Simulation summary

Hg4S2SeTe (P3m1) was studied in Stillinger-Weber (force field), where its C44 equals 17.50 GPa, its Poisson's ratio ν_H in the Hill approximation equals 0.352, its longitudinal wave velocity of the polycrystalline aggregate equals 3.126 km s⁻¹, its aggregate shear-wave velocity V_S equals 1.495 km s⁻¹ and its Debye characteristic temperature from elastic data equals 165.3 K.
Ta2PtSiGe (I4/m) was studied in PET-OMat-S (machine-learned potential), where its C44 equals 108.0 GPa, its Poisson's ratio ν_H in the Hill approximation equals 0.343, its longitudinal wave velocity of the polycrystalline aggregate equals 4.502 km s⁻¹, its aggregate shear-wave velocity V_S equals 2.199 km s⁻¹ and its Debye characteristic temperature from elastic data equals 292.8 K.
Within MACE-MPA-0 (machine-learned potential), InB4NP4 (R3m) is found to have a C44 of 11.92 GPa and a Poisson's ratio ν_H in the Hill approximation of 0.308.
Within MACE-MPA-0 (machine-learned potential), ScZnIn2 intermetallic (P4/mmm) is found to have a C44 of 39.66 GPa, a Poisson's ratio ν_H in the Hill approximation of 0.270, a longitudinal wave velocity of the polycrystalline aggregate of 3.954 km s⁻¹, an aggregate shear-wave velocity V_S of 2.219 km s⁻¹ and a Debye characteristic temperature from elastic data of 266.9 K.
Within vdW-DF-C09, antiperovskite Co3CuN is found to have a C44 of 83.83 GPa, a highest spin magnetic moment among all atomic sites of 1.125 μ_B, a Poisson's ratio ν_H in the Hill approximation of 0.301, a longitudinal wave velocity of the polycrystalline aggregate of 6.593 km s⁻¹, an aggregate shear-wave velocity V_S of 3.519 km s⁻¹ and a Debye characteristic temperature from elastic data of 542.0 K.
Within MACE-MPA-0 (machine-learned potential), Cs3K3Sb2 (R-3m) is found to have a C44 of 1.55 GPa, a Poisson's ratio ν_H in the Hill approximation of 0.366, a longitudinal wave velocity of the polycrystalline aggregate of 1.905 km s⁻¹, an aggregate shear-wave velocity V_S of 0.876 km s⁻¹ and a Debye characteristic temperature from elastic data of 75.84 K.
Within DFT (PBEsol), MgPd2Ga intermetallic (Fm-3m) is found to have a C44 of 71.84 GPa and a Poisson's ratio ν_H in the Hill approximation of 0.398.
Within PET-OMat-S (machine-learned potential), barium gadolinium selenide (BaGd2Se3) (P-3m1) (on the lattice of BaLa2Se3) is found to have a C44 of 31.25 GPa, a Poisson's ratio ν_H in the Hill approximation of 0.211, a longitudinal wave velocity of the polycrystalline aggregate of 3.263 km s⁻¹, an aggregate shear-wave velocity V_S of 1.974 km s⁻¹ and a Debye characteristic temperature from elastic data of 206.9 K.
Within MACE-MPA-0 (machine-learned potential), UNi5Al2 (I4/mmm) is found to have a C44 of 49.75 GPa, a Poisson's ratio ν_H in the Hill approximation of 0.384, a longitudinal wave velocity of the polycrystalline aggregate of 4.686 km s⁻¹, an aggregate shear-wave velocity V_S of 2.031 km s⁻¹ and a Debye characteristic temperature from elastic data of 289.8 K.
Pb2LiCuS2F2 (P-4m2) was studied in SevenNet-0 (machine-learned potential), where its C44 equals 18.39 GPa, its Poisson's ratio ν_H in the Hill approximation equals 0.337, its longitudinal wave velocity of the polycrystalline aggregate equals 3.414 km s⁻¹, its aggregate shear-wave velocity V_S equals 1.695 km s⁻¹ and its Debye characteristic temperature from elastic data equals 219.0 K.
Within CHGNet 0.3.0 (machine-learned potential), calcium cobalt nickel oxide (CaCoNi3O8) (R-3m) is found to have a C44 of 4.23 GPa, a Poisson's ratio ν_H in the Hill approximation of 0.394, a longitudinal wave velocity of the polycrystalline aggregate of 4.475 km s⁻¹, an aggregate shear-wave velocity V_S of 1.871 km s⁻¹ and a Debye characteristic temperature from elastic data of 277.7 K.
magnesium cerium palladium phosphide (MgCePd2P2) (P-3m1) was studied in PET-OMat-S (machine-learned potential), where its C44 equals 33.33 GPa, its Poisson's ratio ν_H in the Hill approximation equals 0.318, its longitudinal wave velocity of the polycrystalline aggregate equals 4.630 km s⁻¹, its aggregate shear-wave velocity V_S equals 2.392 km s⁻¹ and its Debye characteristic temperature from elastic data equals 305.6 K.
Within MACE-MPA-0 (machine-learned potential), RuAu6Al intermetallic (P4/mmm) (remark: doubtful: it relaxed to a cell whose proportions differ from the given one's by over 8%) is found to have a C44 of 29.46 GPa, a max. Γ phonon freq. (computed cell) of 168.3 cm^-1, a Poisson's ratio ν_H in the Hill approximation of 0.422, a longitudinal wave velocity of the polycrystalline aggregate of 3.215 km s⁻¹, an aggregate shear-wave velocity V_S of 1.179 km s⁻¹ and a Debye characteristic temperature from elastic data of 154.8 K.
Within PET-OMat-S (machine-learned potential), Mg3Cu4Sn intermetallic (I4/mmm) is found to have a C44 of 54.14 GPa, a Poisson's ratio ν_H in the Hill approximation of 0.322, a longitudinal wave velocity of the polycrystalline aggregate of 4.410 km s⁻¹, an aggregate shear-wave velocity V_S of 2.262 km s⁻¹ and a Debye characteristic temperature from elastic data of 300.2 K.
In4AgAl3 intermetallic (P4/mmm) was studied in PET-MAD-S 1.6 (machine-learned potential), where its C44 equals 10.16 GPa, its Poisson's ratio ν_H in the Hill approximation equals 0.435, its longitudinal wave velocity of the polycrystalline aggregate equals 3.190 km s⁻¹, its aggregate shear-wave velocity V_S equals 1.079 km s⁻¹ and its Debye characteristic temperature from elastic data equals 133.4 K.
MgB2Se4 (I4/m) was studied in SevenNet-l3i5 (machine-learned potential), where its C44 equals 15.76 GPa, its Poisson's ratio ν_H in the Hill approximation equals 0.148, its longitudinal wave velocity of the polycrystalline aggregate equals 3.341 km s⁻¹, its aggregate shear-wave velocity V_S equals 2.148 km s⁻¹ and its Debye characteristic temperature from elastic data equals 252.6 K.
Mg2Sc2Li (I4/mmm) (on the lattice of Mg2Sc2Cu) was studied in PET-OMat-S (machine-learned potential), where its C44 equals 45.86 GPa, its Poisson's ratio ν_H in the Hill approximation equals 0.352, its longitudinal wave velocity of the polycrystalline aggregate equals 5.466 km s⁻¹, its aggregate shear-wave velocity V_S equals 2.610 km s⁻¹ and its Debye characteristic temperature from elastic data equals 317.2 K.
Within PET-OMat-S (machine-learned potential), NbV4Co5 (P4/mmm) is found to have a C44 of 97.69 GPa, a Poisson's ratio ν_H in the Hill approximation of 0.358, a longitudinal wave velocity of the polycrystalline aggregate of 6.016 km s⁻¹, an aggregate shear-wave velocity V_S of 2.829 km s⁻¹ and a Debye characteristic temperature from elastic data of 411.5 K.
Zn5OTe4 (I-4) was studied in SevenNet-0 (machine-learned potential), where its C44 equals 22.14 GPa, its Poisson's ratio ν_H in the Hill approximation equals 0.369, its longitudinal wave velocity of the polycrystalline aggregate equals 3.725 km s⁻¹, its aggregate shear-wave velocity V_S equals 1.697 km s⁻¹ and its Debye characteristic temperature from elastic data equals 193.4 K.
iron nickel aluminum carbide (Fe2NiAlC) (P4/mmm) was studied in DFT (r2SCAN) (remark: doubtful), where its C44 equals 76.63 GPa, its M_orb for the most magnetic atomic species equals 0.030 μ_B, its Poisson's ratio ν_H in the Hill approximation equals 0.306, its longitudinal wave velocity of the polycrystalline aggregate equals 6.704 km s⁻¹, its aggregate shear-wave velocity V_S equals 3.543 km s⁻¹ and its Debye characteristic temperature from elastic data equals 533.9 K.
Within PET-OMat-S (machine-learned potential), Au2NiSn (P4/nmm) is found to have a C44 of 4.10 GPa, a Poisson's ratio ν_H in the Hill approximation of 0.456, a longitudinal wave velocity of the polycrystalline aggregate of 2.989 km s⁻¹, an aggregate shear-wave velocity V_S of 0.852 km s⁻¹ and a Debye characteristic temperature from elastic data of 112.0 K.
Within DFT (PBEsol), Pd (Fm-3m) is found to have a C44 of 76.99 GPa, a Poisson's ratio ν_H in the Hill approximation of 0.381, a longitudinal wave velocity of the polycrystalline aggregate of 4.762 km s⁻¹, an aggregate shear-wave velocity V_S of 2.085 km s⁻¹ and a Debye characteristic temperature from elastic data of 287.2 K. In the lab, it shows a C44 of 71.37 GPa (single crystal, 293 K, ultrasonic), a Poisson's ratio of 0.39 (296 K, annealed), a longitudinal speed of sound of 4540 m/s (fcc, 293 K), a transverse speed of sound of 1900 m/s, or 1.9 km/s (fcc) and a Debye temperature of 273 K.
Within PET-OMat-S (machine-learned potential), La12CoAuIn4 intermetallic (P-62m) is found to have a C44 of 16.68 GPa, a Poisson's ratio ν_H in the Hill approximation of 0.329, a longitudinal wave velocity of the polycrystalline aggregate of 2.837 km s⁻¹, an aggregate shear-wave velocity V_S of 1.434 km s⁻¹ and a Debye characteristic temperature from elastic data of 150.9 K.
Within DFT (PBEsol), In5C3N (P63mc) is found to have a C44 of 49.98 GPa, a Poisson's ratio ν_H in the Hill approximation of 0.296, a longitudinal wave velocity of the polycrystalline aggregate of 5.101 km s⁻¹, an aggregate shear-wave velocity V_S of 2.747 km s⁻¹ and a Debye characteristic temperature from elastic data of 358.5 K.